Relaxed structures from a DFT study of these cases:
- an O vacancy with added 2 H near the interface of monoclinic HfO2(001) on amorphous SiO2
- an O vacancy near the interface of monoclinic HfO2(001) on amorphous SiO2

They can include metastable forms and reference structures, such as a clean host or a free molecule. Learned potentials proposed many of the starting structures, and made any amorphous part.

A periodic cell (H2Hf50O177Si39, charge +4), relaxed in r2SCAN:
268
Lattice="11.4649 0 0 0.1224 11.5557 0 0 0 26.6217" pbc="T T T"
O 0.54 4.102 0.038
O 10.508 1.841 0.088
O 2.88 8.661 0.111
O 7.946 8.834 0.1
O 3.474 11.342 0.076
O 1.164 6.763 0.174
O 6.153 4.144 0.256
O 2.796 2.3 0.52
O 9.65 5.292 0.525
O 0.574 9.336 0.479
O 7.441 0.29 0.62
Hf 5.638 11.405 0.715
O 5.409 6.969 0.793
Hf 3.483 6.797 1.046
Hf 9.989 9.013 0.979
Hf 0.79 2.246 1.201
Hf 7.768 4.498 1.213
Hf 9.163 0.791 1.393
Hf 4.71 3.193 1.395
Hf 2.411 10.126 1.548
Hf 0.123 5.575 1.574
O 3.611 4.887 1.75
Hf 6.824 7.971 1.653
O 1.195 0.325 1.764
O 8.296 2.682 1.763
O 5.872 9.716 1.875
O 10.652 7.363 1.994
O 5.485 1.444 2.358
O 7.758 6.161 2.441
O 10.143 10.688 2.398
O 0.921 3.782 2.537
O 3.303 8.373 2.574
O 10.809 1.754 2.718
O 8.611 8.668 2.704
O 3.894 10.981 2.739
O 6.303 4.025 2.792
O 1.726 6.296 2.765
O 3.568 2.86 3.24
O 10.341 5.124 3.218
O 8.155 0.568 3.267
O 1.261 9.749 3.265
O 5.909 7.587 3.484
Hf 0.221 0.015 3.647
Hf 7.149 2.297 3.675
Hf 2.629 4.623 3.692
Hf 9.505 6.98 3.7
Hf 4.859 9.356 3.738
Hf 3.987 1.054 4.029
Hf 10.871 3.357 4.143
Hf 1.782 7.942 4.126
Hf 8.681 10.309 4.085
Hf 6.332 5.686 4.156
O 1.952 0.797 4.394
O 6.67 10.043 4.448
O 8.864 3.048 4.484
O 4.332 5.409 4.456
O 11.241 7.569 4.551
O 5.881 1.325 5.033
O 10.564 10.555 5.045
O 1.323 3.639 5.097
O 8.235 5.938 5.103
O 3.665 8.257 5.152
O 11.16 1.477 5.322
O 4.385 10.736 5.329
O 6.613 3.794 5.366
O 2.068 6.084 5.391
O 8.96 8.4 5.352
O 3.611 2.047 5.91
O 10.511 4.398 5.942
O 1.382 8.978 5.922
O 8.297 11.322 5.916
O 5.971 6.603 6.04
Hf 1.607 1.751 6.266
Hf 8.496 4.076 6.326
Hf 10.862 8.647 6.319
Hf 6.299 10.981 6.279
Hf 3.942 6.375 6.353
Hf 9.919 0.431 6.699
Hf 5.332 2.771 6.701
Hf 3.131 9.668 6.728
Hf 0.786 5.07 6.769
Hf 7.709 7.367 6.762
O 2.139 11.45 7.018
O 8.997 2.261 7.138
O 4.381 4.549 7.124
O 6.738 9.148 7.093
O 11.327 6.867 7.214
O 10.901 10.298 7.65
O 6.245 1.071 7.663
O 1.67 3.366 7.712
O 8.588 5.675 7.765
O 4.029 7.97 7.76
O 0.117 1.315 7.938
O 4.804 10.548 7.915
O 7.03 3.654 7.975
O 2.461 5.931 8.024
O 9.368 8.226 8.005
O 8.84 0.099 8.524
O 4.321 2.464 8.549
O 2.049 9.324 8.52
O 11.135 4.695 8.614
O 6.681 7.067 8.671
Hf 1.122 11.136 8.847
Hf 7.91 1.885 8.875
Hf 5.683 8.836 8.924
Hf 3.347 4.231 8.956
Hf 10.252 6.544 9.011
Hf 4.742 0.62 9.267
Hf 0.207 2.892 9.343
Hf 9.392 9.838 9.337
Hf 7.08 5.235 9.394
Hf 2.535 7.557 9.424
O 2.743 0.323 9.613
O 7.418 9.555 9.742
O 9.65 2.434 9.911
O 5.108 4.938 9.852
O 0.556 7.072 9.881
O 11.309 10.084 10.195
O 6.644 0.851 10.274
O 2.034 3.198 10.296
O 8.963 5.455 10.426
O 4.457 7.76 10.388
O 0.486 0.978 10.536
O 7.316 3.35 10.519
O 5.145 10.258 10.501
O 2.857 5.616 10.64
O 9.698 7.94 10.69
O 4.384 1.619 11.079
O 2.118 8.778 11.118
O 9.008 11.015 11.172
O 11.267 3.91 11.272
Hf 9.258 3.741 11.401
Hf 2.356 1.24 11.479
O 6.742 6.166 11.536
Hf 4.733 5.962 11.635
Hf 7.049 10.501 11.589
Hf 0.158 8.141 11.668
Hf 6.188 2.186 11.815
Hf 10.856 11.319 11.792
Hf 3.862 9.479 11.895
Hf 1.621 4.589 12.034
O 2.919 11.126 12.282
Hf 8.383 7.136 12.36
O 7.556 8.844 12.429
O 5.138 3.852 12.56
O 1.486 6.833 12.61
O 11.009 9.667 12.726
O 2.62 2.896 12.803
O 8.075 2.796 12.874
O 7.173 0.596 12.95
O 4.034 7.715 12.983
O 10.469 6.894 13.055
O 5.407 10.513 13.069
O 0.54 0.67 13.181
O 9.4 4.739 13.35
O 3.346 5.392 13.268
H 9.64 0.944 13.53
O 4.844 1.602 13.614
Si 4.053 3.101 13.569
Si 2.766 6.883 13.617
O 0.552 4.729 13.69
Si 8.283 1.458 13.794
H 8.742 4.42 13.981
Si 10.72 5.577 14.03
Si 5.027 0.039 14.262
O 8.073 6.855 14.329
O 1.577 9.871 14.281
Si 0.785 11.32 14.524
O 3.859 11.088 15.036
O 3.825 3.485 15.071
O 2.339 7.441 15.067
O 10.757 10.988 15.1
O 6.109 0.196 15.438
O 8.057 1.755 15.358
Si 1.616 8.825 15.542
O 8.971 9.039 15.476
O 10.517 5.456 15.607
O 1.485 0.469 15.736
Si 8.186 7.63 15.746
O 11.53 8.597 15.919
Si 10.332 9.706 16.016
Si 6.768 1.37 16.336
Si 2.88 11.174 16.313
O 6.725 7.896 16.351
O 5.864 2.707 16.502
Si 4.496 3.593 16.532
O 2.423 9.647 16.691
O 4.715 5.172 16.76
O 8.949 6.844 16.964
Si 10.237 5.893 17.157
O 3.442 0.382 17.539
O 10.16 10.219 17.515
O 3.402 3.032 17.561
O 4.536 7.721 17.617
O 11.532 6.679 17.703
O 7.134 0.777 17.78
Si 6.045 8.321 17.752
Si 4.152 6.169 17.919
O 6.267 9.908 17.872
O 2.567 6.019 18.084
O 10.005 4.682 18.233
Si 3.039 1.708 18.4
O 1.468 1.635 18.721
Si 1.189 6.379 18.828
Si 6.983 11.052 18.771
O 6.643 7.681 19.129
Si 10.018 10.53 19.086
O 4.932 5.684 19.25
O 10.694 0.331 19.431
O 8.425 10.638 19.398
O 3.971 1.741 19.7
Si 10.706 4.365 19.701
O 0.664 5.143 19.726
O 1.383 7.7 19.716
Si 0.325 1.436 19.854
O 10.739 9.34 19.921
O 5.902 11.346 19.933
O 10.967 2.808 19.975
Si 6.127 6.441 20.031
O 7.372 5.468 20.31
Si 0.722 8.913 20.519
O 1.789 10.144 20.479
Si 4.786 0.793 20.715
O 9.798 4.878 20.94
O 1.102 1.002 21.233
O 5.807 1.719 21.546
Si 8.321 5.025 21.54
O 5.468 6.844 21.473
O 3.626 0.035 21.592
Si 2.152 11.262 21.608
O 5.195 4.215 21.992
O 7.737 3.607 22.127
O 0.516 8.49 22.074
Si 6.239 3.026 22.36
Si 5.027 5.728 22.555
O 8.288 6.187 22.704
O 3.545 5.883 23.134
O 1.678 10.639 23.055
Si 0.74 9.343 23.415
O 6.08 2.546 23.917
O 5.978 5.843 23.868
Si 7.379 6.598 23.987
O 10.776 9.777 24.027
O 10.142 0.694 24.32
O 1.693 4.709 24.345
O 7.103 8.167 24.259
O 11.243 2.99 24.396
O 8.269 10.423 24.49
O 3.568 1.47 24.596
Si 3.198 5.198 24.555
O 1.373 8.407 24.576
O 10.691 5.504 24.744
Si 9.797 10.774 24.792
Si 4.835 2.483 24.904
O 4.121 3.93 24.985
Si 0.318 4.366 25.042
Si 11.104 1.615 25.181
O 8.115 6.031 25.337
Si 7.277 9.412 25.281
O 1.143 1.087 25.663
O 5.966 10.223 25.742
O 3.356 6.228 25.766
Si 9.668 6.204 25.768
Si 2.771 1.112 25.963
O 10.13 7.715 26.011
Si 1.395 8.253 26.163
O 5.243 1.863 26.381
O 9.917 10.788 26.435

A periodic cell (H2Hf50O177Si39, charge +3, net moment 1 μB), relaxed in r2SCAN:
268
Lattice="11.4649 0 0 0.1224 11.5557 0 0 0 26.6217" pbc="T T T"
O 10.514 1.838 0.102
O 0.536 4.081 0.052
O 2.922 8.641 0.087
O 7.977 8.843 0.089
O 3.474 11.334 0.077
O 1.206 6.738 0.232
O 6.213 4.157 0.301
O 2.827 2.31 0.507
O 9.677 5.325 0.507
O 0.635 9.325 0.511
O 7.489 0.284 0.6
Hf 5.726 11.411 0.631
O 5.511 7.025 0.742
Hf 3.602 6.794 0.952
Hf 10.043 9.028 0.954
Hf 0.818 2.254 1.195
Hf 7.819 4.51 1.232
Hf 4.772 3.196 1.343
Hf 9.165 0.794 1.377
Hf 2.456 10.117 1.52
Hf 0.168 5.592 1.561
Hf 6.878 8.01 1.646
O 1.233 0.328 1.764
O 8.372 2.712 1.832
O 3.682 4.913 1.768
O 5.92 9.757 1.892
O 10.685 7.372 2.012
O 5.532 1.482 2.363
O 10.186 10.716 2.408
O 0.968 3.797 2.537
O 7.805 6.195 2.458
O 3.348 8.387 2.568
O 10.87 1.774 2.74
O 8.667 8.697 2.721
O 6.364 4.053 2.831
O 1.731 6.295 2.818
O 3.908 10.994 2.771
O 3.595 2.87 3.219
O 10.354 5.123 3.222
O 8.174 0.568 3.265
O 1.3 9.758 3.266
O 5.94 7.605 3.481
Hf 0.278 0.025 3.621
Hf 7.213 2.318 3.659
Hf 2.696 4.642 3.657
Hf 9.556 6.995 3.688
Hf 4.906 9.38 3.714
Hf 4.05 1.082 3.992
Hf 10.923 3.379 4.124
Hf 6.387 5.723 4.14
Hf 1.835 7.959 4.092
Hf 8.744 10.333 4.067
O 2.006 0.828 4.396
O 4.388 5.425 4.479
O 6.734 10.04 4.481
O 8.927 3.017 4.561
O 11.292 7.579 4.574
O 5.934 1.346 5.048
O 10.616 10.573 5.044
O 1.369 3.664 5.096
O 8.282 5.957 5.118
O 3.713 8.275 5.149
O 11.219 1.497 5.341
O 4.449 10.751 5.345
O 6.677 3.825 5.402
O 2.126 6.11 5.413
O 9.019 8.426 5.385
O 3.673 2.095 5.902
O 10.57 4.461 5.938
O 1.444 9.012 5.914
O 8.363 11.397 5.908
O 6.024 6.67 6.037
Hf 1.677 1.783 6.227
Hf 8.567 4.101 6.327
Hf 4.002 6.417 6.33
Hf 10.934 8.684 6.303
Hf 6.374 11.009 6.258
Hf 9.989 0.457 6.685
Hf 5.398 2.796 6.685
Hf 0.849 5.104 6.732
Hf 3.189 9.689 6.697
Hf 7.762 7.397 6.752
O 2.206 11.48 7.007
O 4.453 4.59 7.125
O 6.849 9.209 7.156
O 9.168 2.339 7.271
O 11.428 6.918 7.261
O 10.963 10.338 7.622
O 6.353 1.116 7.686
O 1.723 3.415 7.707
O 8.645 5.723 7.763
O 4.077 8.019 7.762
O 4.889 10.587 7.93
O 0.191 1.34 7.96
O 7.114 3.67 8.009
O 2.512 5.982 8.037
O 9.434 8.239 8.067
O 8.855 0.103 8.515
O 4.391 2.492 8.547
O 2.082 9.352 8.515
O 11.165 4.728 8.617
O 6.702 7.095 8.657
Hf 1.224 11.174 8.814
Hf 8.016 1.92 8.913
Hf 3.434 4.287 8.921
Hf 5.721 8.869 8.926
Hf 10.364 6.588 9.013
Hf 4.898 0.658 9.239
Hf 0.296 2.937 9.311
Hf 9.384 9.873 9.325
Hf 7.173 5.287 9.359
Hf 2.564 7.597 9.424
O 2.886 0.343 9.578
O 5.186 4.984 9.836
O 7.439 9.497 9.856
O 0.58 7.18 10.02
O 11.241 10.358 10.132
O 9.754 2.172 10.217
O 6.754 0.895 10.315
O 2.116 3.274 10.261
O 9.037 5.564 10.389
O 4.464 7.822 10.389
O 0.686 1.125 10.525
O 7.465 3.429 10.555
O 2.916 5.67 10.612
O 5.184 10.303 10.566
O 9.801 8.071 10.842
O 4.544 1.685 11.058
O 2.124 8.899 11.11
O 11.334 3.95 11.199
O 8.967 10.997 11.181
Hf 2.584 1.343 11.354
Hf 10.593 0.24 11.48
Hf 9.335 3.85 11.481
O 6.819 6.274 11.489
Hf 4.815 6.03 11.566
Hf 7.071 10.443 11.696
Hf 6.342 2.232 11.848
Hf 0.279 8.313 11.826
Hf 3.823 9.597 11.928
Hf 1.649 4.655 11.986
Hf 8.551 7.143 12.236
O 2.783 11.232 12.307
O 5.271 3.965 12.505
O 1.546 6.827 12.569
O 7.63 8.815 12.592
O 11.268 10.209 12.592
O 2.702 2.968 12.762
O 8.306 2.726 12.917
O 7.197 0.592 13.014
O 4.025 7.791 12.983
O 9.347 5.129 13.056
O 5.322 10.609 13.141
O 3.433 5.389 13.205
O 10.544 7.201 13.3
O 0.069 0.801 13.356
Si 4.138 3.289 13.516
O 5.003 1.797 13.57
O 0.468 4.776 13.595
Si 2.824 6.859 13.586
Si 8.337 1.405 13.906
H 0.237 1.54 13.954
Si 10.644 5.652 13.962
O 1.377 9.324 14.028
Si 0.362 10.741 14.137
Si 4.962 0.24 14.239
H 7.774 5.688 14.472
O 7.845 6.652 14.468
O 3.49 0.151 14.825
O 10.436 10.399 14.934
O 3.888 3.59 15.038
O 2.388 7.188 15.099
O 7.942 1.779 15.429
O 1.179 11.469 15.409
O 5.949 0.228 15.504
O 10.403 5.393 15.536
Si 1.727 8.624 15.489
O 9.144 8.407 15.877
Si 8.045 7.267 16.028
Si 2.654 11.188 16.006
Si 10.376 9.389 16.198
O 2.801 9.579 16.214
O 0.323 8.562 16.26
Si 6.66 1.378 16.405
O 6.618 7.779 16.477
O 5.757 2.707 16.621
Si 4.39 3.592 16.571
O 4.596 5.153 16.898
Si 10.066 5.526 17.139
O 8.556 6.135 17.061
O 2.915 0.352 17.368
O 3.202 2.974 17.455
O 4.354 7.726 17.629
O 10.14 10.179 17.554
O 7.048 0.745 17.821
O 11.17 6.518 17.771
Si 5.859 8.316 17.807
O 6.152 9.894 17.831
O 2.331 6.043 17.979
Si 3.933 6.187 17.971
O 10.051 4.237 18.133
Si 2.792 1.662 18.309
O 1.263 1.747 18.782
Si 0.957 6.296 18.796
Si 6.891 10.994 18.776
Si 9.936 10.479 19.13
O 6.431 7.712 19.197
O 4.627 5.785 19.371
O 8.331 10.55 19.373
O 10.579 0.294 19.468
O 3.851 1.543 19.496
Si 10.621 4.201 19.699
O 0.57 5.003 19.685
O 1.161 7.613 19.676
Si 0.204 1.377 19.957
O 10.621 9.304 20.002
O 5.833 11.258 19.954
Si 5.919 6.458 20.086
O 10.833 2.715 20.247
O 7.153 5.443 20.244
O 1.716 10.031 20.476
Si 4.675 0.74 20.629
Si 0.611 8.833 20.554
O 9.62 4.916 20.739
O 1.037 0.882 21.262
O 5.641 1.785 21.372
Si 8.175 5.009 21.428
O 3.68 11.539 21.544
O 5.392 6.882 21.559
Si 2.102 11.151 21.605
O 7.657 3.561 22.003
O 5.151 4.244 22.012
O 0.473 8.389 22.104
Si 6.153 3 22.281
Si 4.99 5.737 22.628
O 8.2 6.157 22.596
O 1.686 10.521 23.055
O 3.502 5.856 23.174
Si 0.719 9.253 23.444
O 6.043 2.419 23.802
O 5.978 5.851 23.906
Si 7.394 6.595 23.948
O 10.765 9.745 24.015
O 7.158 8.168 24.22
O 10.174 0.672 24.315
O 11.184 2.996 24.415
O 1.752 4.555 24.389
O 8.284 10.441 24.505
O 3.544 1.426 24.568
Si 3.23 5.128 24.596
O 1.35 8.331 24.608
O 10.786 5.542 24.744
Si 9.819 10.759 24.808
Si 4.84 2.405 24.856
O 4.207 3.877 24.957
Si 0.341 4.343 25.054
Si 11.1 1.613 25.193
O 8.202 6.026 25.243
Si 7.299 9.402 25.266
O 1.149 1.114 25.678
Si 9.726 6.231 25.742
O 5.961 10.172 25.715
O 3.445 6.164 25.762
Si 2.786 1.107 25.961
O 10.181 7.734 26.015
Si 1.417 8.208 26.201
O 5.264 1.816 26.335
O 9.99 10.781 26.435

A periodic cell (H2Hf50O177Si39, charge +3, net moment 1 μB), relaxed in r2SCAN:
268
Lattice="11.4649 0 0 0.1224 11.5557 0 0 0 26.6217" pbc="T T T"
O 10.505 1.842 0.101
O 0.537 4.076 0.052
O 2.939 8.626 0.109
O 7.983 8.831 0.09
O 3.473 11.324 0.073
O 1.214 6.729 0.244
O 6.218 4.136 0.29
O 2.834 2.303 0.492
O 9.68 5.326 0.504
O 0.646 9.32 0.521
O 7.496 0.281 0.589
Hf 5.736 11.406 0.605
O 5.521 7.01 0.755
Hf 3.611 6.78 0.973
Hf 10.05 9.022 0.959
Hf 0.818 2.248 1.189
Hf 7.817 4.508 1.229
Hf 4.77 3.179 1.314
Hf 9.168 0.791 1.377
Hf 2.466 10.113 1.532
Hf 0.171 5.585 1.564
Hf 6.883 8.01 1.65
O 1.241 0.326 1.765
O 8.374 2.711 1.828
O 3.697 4.897 1.777
O 5.918 9.755 1.883
O 10.694 7.371 2.018
O 5.534 1.48 2.336
O 10.19 10.714 2.412
O 0.972 3.791 2.533
O 7.813 6.194 2.459
O 3.355 8.383 2.584
O 10.868 1.772 2.723
O 8.673 8.695 2.727
O 6.371 4.055 2.825
O 1.743 6.288 2.82
O 3.911 10.99 2.777
O 3.595 2.857 3.207
O 10.355 5.123 3.218
O 8.175 0.566 3.263
O 1.302 9.754 3.27
O 5.949 7.606 3.487
Hf 0.276 0.022 3.615
Hf 7.214 2.32 3.652
Hf 2.708 4.633 3.655
Hf 9.564 6.994 3.693
Hf 4.915 9.38 3.718
Hf 4.054 1.079 3.988
Hf 10.925 3.375 4.114
Hf 6.395 5.721 4.14
Hf 1.843 7.956 4.1
Hf 8.746 10.334 4.074
O 2.012 0.819 4.392
O 4.396 5.42 4.483
O 6.739 10.042 4.483
O 8.927 3.018 4.554
O 11.299 7.572 4.586
O 5.936 1.347 5.039
O 1.371 3.664 5.088
O 8.288 5.958 5.119
O 10.62 10.571 5.052
O 3.724 8.274 5.157
O 11.213 1.492 5.302
O 4.458 10.751 5.346
O 6.679 3.822 5.396
O 2.138 6.116 5.413
O 9.028 8.427 5.397
O 3.679 2.103 5.897
O 10.573 4.463 5.921
O 1.453 9.018 5.918
O 8.362 11.4 5.914
O 6.036 6.665 6.045
Hf 1.675 1.785 6.203
Hf 8.571 4.103 6.316
Hf 4.013 6.418 6.334
Hf 10.944 8.686 6.314
Hf 6.373 11.016 6.264
Hf 9.995 0.463 6.681
Hf 5.399 2.8 6.684
Hf 0.848 5.12 6.721
Hf 3.207 9.686 6.702
Hf 7.769 7.404 6.76
O 2.246 11.491 7.008
O 4.46 4.592 7.132
O 6.849 9.21 7.15
O 9.158 2.339 7.266
O 11.435 6.93 7.276
O 10.973 10.344 7.635
O 6.349 1.125 7.688
O 1.745 3.434 7.695
O 8.661 5.728 7.765
O 4.099 8.017 7.766
O 0.201 1.371 7.861
O 4.893 10.594 7.937
O 7.118 3.685 7.993
O 2.521 5.989 8.039
O 9.446 8.243 8.097
O 8.892 0.114 8.536
O 2.096 9.341 8.517
O 4.394 2.502 8.564
O 11.163 4.737 8.562
O 6.736 7.108 8.675
Hf 1.223 11.172 8.777
Hf 7.978 1.903 8.887
Hf 3.448 4.295 8.929
Hf 5.746 8.882 8.929
Hf 10.356 6.578 9.03
Hf 0.327 2.955 9.243
Hf 4.825 0.663 9.275
Hf 7.213 5.285 9.353
Hf 2.587 7.599 9.421
Hf 9.42 9.869 9.375
O 2.868 0.297 9.644
O 5.226 5.006 9.827
O 7.458 9.542 9.85
O 0.583 7.162 10.036
O 9.77 2.175 10.228
O 11.293 10.314 10.188
O 6.711 0.91 10.309
O 0.679 1.087 10.288
O 2.105 3.258 10.251
O 9.065 5.497 10.392
O 4.48 7.835 10.38
O 7.476 3.411 10.529
O 2.948 5.658 10.606
O 5.19 10.309 10.56
O 9.798 8.101 10.911
O 4.47 1.646 11.122
O 11.331 4.077 11.12
O 2.131 8.866 11.123
O 8.989 11.067 11.187
Hf 10.641 0.342 11.423
Hf 2.429 1.329 11.448
Hf 9.366 3.793 11.429
Hf 4.864 6.052 11.547
O 6.859 6.334 11.541
Hf 7.062 10.557 11.645
Hf 6.271 2.266 11.832
Hf 0.275 8.28 11.779
Hf 1.652 4.636 11.947
Hf 3.835 9.613 11.918
O 2.706 11.169 12.322
O 5.321 4.04 12.46
Hf 8.433 7.279 12.479
O 0.39 1.549 12.646
O 1.586 6.781 12.561
O 7.564 8.969 12.625
O 2.764 3.029 12.74
O 11.208 10.354 12.67
O 8.252 2.788 12.93
O 7.182 0.637 13.004
O 4.034 7.8 12.979
O 5.242 10.73 13.131
O 3.509 5.368 13.202
O 10.577 7.076 13.242
O 9.432 4.908 13.3
Si 4.153 3.461 13.509
H 0.486 1.604 13.604
O 5.056 1.939 13.596
O 0.559 4.733 13.62
Si 2.865 6.827 13.571
Si 8.299 1.454 13.896
H 8.762 4.583 13.919
O 1.157 8.99 14.035
Si 10.799 5.642 14.056
Si 4.908 0.376 14.216
Si 0.19 10.324 14.206
O 8.072 6.86 14.417
O 3.406 0.433 14.773
O 1.041 11.463 14.969
O 3.926 3.682 15.053
O 2.489 7.103 15.12
O 10.347 10.03 15.075
O 7.907 1.779 15.427
O 5.857 0.273 15.508
Si 1.767 8.495 15.513
O 10.627 5.439 15.632
Si 2.483 11.282 15.75
O 2.783 9.683 15.899
Si 8.072 7.133 16.013
Si 6.62 1.387 16.412
O 9.198 8.221 16.437
O 0.467 8.468 16.446
O 6.631 7.629 16.489
Si 10.446 9.194 16.478
Si 4.364 3.591 16.6
O 5.741 2.72 16.669
O 8.506 5.837 16.918
O 4.536 5.128 17.019
O 2.392 0.378 17.186
Si 10.06 5.46 17.187
O 3.157 2.9 17.408
O 4.323 7.741 17.578
O 10.415 10.224 17.683
O 7.037 0.717 17.802
Si 5.864 8.272 17.759
O 6.191 9.851 17.768
O 11.021 6.538 17.928
O 2.24 6.108 17.967
Si 3.852 6.228 18
Si 2.665 1.594 18.222
O 10.141 4.155 18.159
Si 6.919 10.944 18.736
O 1.253 1.838 18.929
Si 0.893 6.336 18.851
O 3.844 1.2 19.225
O 6.367 7.732 19.202
Si 9.994 10.518 19.223
O 8.377 10.523 19.3
O 4.489 5.9 19.445
O 10.563 0.356 19.619
O 1.143 7.669 19.691
Si 10.633 4.209 19.752
O 0.566 5.045 19.767
O 5.912 11.187 19.969
Si 0.207 1.427 20.099
Si 5.841 6.505 20.111
O 10.612 9.35 20.149
O 7.058 5.458 20.224
O 10.849 2.768 20.411
Si 4.676 0.673 20.508
O 1.718 10.069 20.512
Si 0.624 8.864 20.616
O 9.544 4.943 20.682
O 5.528 1.882 21.142
O 1.06 0.904 21.377
Si 8.103 5.006 21.382
O 3.59 0.001 21.52
O 5.381 6.924 21.607
Si 2.139 11.166 21.65
O 7.582 3.546 21.923
O 5.092 4.28 21.994
Si 6.066 2.998 22.167
O 0.543 8.379 22.152
O 8.159 6.13 22.573
Si 4.968 5.759 22.651
O 1.766 10.509 23.099
O 3.487 5.889 23.21
Si 0.779 9.254 23.483
O 5.945 2.325 23.653
O 5.968 5.831 23.923
Si 7.387 6.572 23.941
O 10.826 9.761 24.039
O 7.159 8.146 24.218
O 10.161 0.672 24.318
O 11.17 2.996 24.415
O 1.761 4.52 24.39
O 3.5 1.4 24.545
O 8.317 10.401 24.495
Si 3.233 5.105 24.606
O 1.389 8.313 24.635
O 10.806 5.549 24.745
Si 4.815 2.361 24.79
Si 9.84 10.749 24.815
O 4.223 3.849 24.91
Si 0.344 4.336 25.053
Si 11.089 1.614 25.193
O 8.217 6.01 25.224
Si 7.314 9.38 25.258
O 1.134 1.11 25.687
Si 9.735 6.228 25.738
O 5.979 10.163 25.696
O 3.451 6.104 25.803
Si 2.774 1.092 25.955
O 10.185 7.734 26.016
Si 1.434 8.199 26.226
O 5.27 1.794 26.272
O 10 10.777 26.442
